First-principles data

a-In–Ga–Zn–O with cation ratio In:Ga:Zn = 2:3:1, Zn atom (bonded to 5 O; 3.39 Å from the defect) at an O vacancy (charge 0; the missing O was bonded to 3 In; nearest metals In at 1.8 Å, In at 2.0 Å, In at 2.5 Å, Zn at 3.4 Å and Ga at 3.5 Å) by r2SCAN (remark: not checked against measurements; a learned potential made the glass; with the core hole its sign may differ) => initial-state chemical shift of the Zn 1s binding energy from its mean in the defect-free film -0.44 eV, initial-state zinc 1s core-electron binding energy minus that of the same atom without the defect 0.17 eV
Si-Si bond oxidation by H2O2 in water (silicon cluster model Si(OH)3-SiH(SiH3)2), 3 further explicit waters, etchant at 1 mol/L, multistep oxidation by PBE0-D3(BJ)/SMD//B3LYP-D4 (remark: this method missed its lab check) => ΔG of the reactant complex vs. separated reactants (25 °C) 14.6 kJ/mol, ΔG for forming the first intermediate, an adduct, from the separate reactants at 25 °C 73.7 kJ/mol, free energy of the hydrogen-transfer transition state TS2 with respect to the isolated reactants at 25 °C 72.4 kJ/mol, Gibbs free energy of the second intermediate (adduct) relative to the separated reactants at 25 °C 58.1 kJ/mol, Gibbs energy of the third transition state relative to the separated reactants (Si-O forms, Si-Si breaks, O-O breaks and 2 H transfers, 25 °C) 88.0 kJ/mol, ΔG_PC relative to isolated reactants (T = 25 °C) -494.9 kJ/mol
monoclinic HfO2, N_i-Ti_Hf associate, net spin 0 μB at charge +3 and 1 μB at charge +2, in a metastable form at charge +2 by HSE06 (remark: it has rearranged away from the named sites; from an extrapolated curve; such barriers missed their lab check, and real ones can be far lower) => classical electron capture barrier at charge +3 from the configuration coordinate diagram 0.53 eV
polar orthorhombic (Pca21) ZrO2 with Ga on 6.25% of the cation sites and compensating vacancies on 1.56% of the O sites, clamped to the polar phase's (001) plane at -2% biaxial strain, in its own lowest orientation, one quasi-random Zr30Ga2O63 cell by r2SCAN+rVV10 => effective coordination number around Ga 5.0, average bond length of Ga 1.964 Å, effective coordination number around Zr 6.6, average bond length of Zr 2.138 Å, effective coordination number around O 3.3, average bond length of O 2.126 Å